Simulation summary

Task: estimate the r2SCAN result for an O atom (bonded to 1 In, 1 Ga and 1 Zn; 3.24 Å from the defect) at interstitial H (charge -1; as H on metal; nearest metals Zn at 1.7 Å, In at 2.0 Å, Zn at 2.1 Å, Ga at 2.7 Å and Ga at 3.4 Å) in amorphous InGaZnO4 (cooled at 270 K/ps) (remark: not checked against measurements; a learned potential made the glass; usually not the lowest form at this charge; without the cell's charged background, about 0.2 eV higher per unit of positive charge; with the core hole its sign may differ).
Answer: initial-state O 1s binding-energy shift (relative to its element's mean in the defect-free film) -0.53 eV and initial-state O 1s binding-energy shift (relative to the same atom without the defect) -0.23 eV